First-principles data

At the r2SCAN level, chalcopyrite-type ZnSnP2 shows a magnetic moment per atom of 0.00 Bohr magnetons per atom.
At the r2SCAN level, orthorhombic Li1 N2 V1 (Pna21, no. 33) shows a magnetic moment per atom of 0.00 Bohr magnetons per atom.